compound & space group & case & method & result \\
\hline
CdSn3O4 & - & sheet, in-plane uniaxial ε = -1%, ⊥ shortest lattice translation & HSE06@PBE & computed smallest valence-to-conduction band gap at the same k-point 2.571 eV \\
BP2N & Pmm2, No. 25 & - & r2SCAN & electronic density of states near the Fermi level (within about 0.2 eV) 0.187 states/eV per atom; avg. Fermi velocity vF 6.668 10⁵ m/s \\
cadmium chloride & R-3m, No. 166 & +2% biaxial strain parallel to (0001) & r2SCAN+D3(BJ)-ATM & static εr 6.6 \\
ordered Hf0.5Zr0.5SbI0.5Cl0.5 & - & sheet & PBEsol & work function 4.62 eV \\